Simulation summary

compound, space group, method, formation energy [eV/atom]
LiHAt, C2/m, r2SCAN+rVV10, -0.74
AcPdTaO6, No. 163, r2SCAN meta-GGA, -2.48
Ba2AcAg5Se6, C2/m, r2SCAN+rVV10, -1.21
Ru2Rh4Pd, No. 166, r2SCAN meta-GGA, 0.02
Ta2FeSi2, No. 12, r2SCAN meta-GGA, -0.49
Y6N5F, No. 12, r2SCAN meta-GGA, -2.11
MgV4S8, No. 216, r2SCAN meta-GGA, -1.21
Cr4GaGeC2, No. 187, r2SCAN meta-GGA, -0.07
La4PdGe2, No. 122, r2SCAN meta-GGA, -0.84
Ti3InO, No. 221, r2SCAN meta-GGA, -1.25
WFePt2, No. 47, r2SCAN meta-GGA, -0.24
Nb3SeBr3Cl4, No. 156, r2SCAN+rVV10, -1.42